Simulation summary

formula  symmetry  case  functional  remark  result
Co₆Ru  R3̄m  iron atom occupying a cobalt lattice site (site 3 of 3), 16.7% Fe doping  optB88-vdW  -  DOS within ~0.4 eV of EF 1.377 states/eV per atom; spin polarization near the Fermi level -30.88 %; total magnetic moment per cell 9.511 μB; largest local magnetic moment (spin contribution) 2.354 μB
C₅Si₄W  P3m1  gallium atom occupying a silicon lattice site (site 2 of 4), 1 out of 16  HSE06  -  DOS within ~0.4 eV of EF 0.119 states/eV per atom
CoSn₂  I4/mcm  nickel atom occupying a tin lattice site, 25% Ni doping  LDA  -  DOS within ~0.4 eV of EF 0.758 states/eV per atom
Ge₃LaPt  P2/m  -  r2SCAN  -  DOS within ~0.4 eV of EF 0.310 states/eV per atom
AlZn₃  P4/mmm  neutral vacancy on the zinc sublattice (next to 4 Al and 8 Zn), simulation box of 32 atoms  SOGGA  doubtful  DOS within ~0.4 eV of EF 0.284 states/eV per atom
MoFe4Pt  F-43m  -  BEEF-vdW  doubtful  DOS within ~0.4 eV of EF 0.803 states/eV per atom; spin polarization near the Fermi level -9.11 %; largest local magnetic moment (spin contribution) 1.878 μB
Si₃Zr₅  Fmmm  -  LDA  -  DOS within ~0.4 eV of EF 0.963 states/eV per atom
Cu₂HfPd₅  C2/m  neutral vacancy on the hafnium sublattice, simulation box of 32 atoms  r2SCAN  -  DOS within ~0.4 eV of EF 0.650 states/eV per atom